First-principles data

DFT-HSE06 predicts that La on Hf's site next to interstitial Li in monoclinic HfO2 (P21/c) (charge +2, spin 1, about C1 symmetry) has a total net spin on hafnium atoms of -0.06 electrons, a total net spin on lanthanum atoms of 0.04 electrons, a total net spin on lithium atoms of -0.01 electrons and a total net spin on oxygen atoms of 2.03 electrons.